Computed values

HZO [No. 4], Fe interstitial defect, an ordered alloy
functional: r2SCAN
remark: this charge state isn't settled
Bader charge of the Fe atom in charge state +2: 1.16 e
Bader charge of the Fe atom in charge state 0: 0.62 e

rhombohedral bismuth telluride, Fe interstitial defect
functional: r2SCAN+rVV10
Bader charge of the Fe atom in charge state +3: 0.77 e
Bader charge of the Fe atom in charge state +2: 0.79 e
Bader charge of the Fe atom in charge state +1: 0.58 e

tantalum(V) nitride [No. 63], Fe interstitial defect
functional: r2SCAN
Bader charge of the Fe atom in charge state +4: 1.50 e
Bader charge of the Fe atom in charge state +3: 1.52 e
Bader charge of the Fe atom in charge state +2: 1.27 e
Bader charge of the Fe atom in charge state +1: 0.99 e
Bader charge of the Fe atom in charge state 0: 0.71 e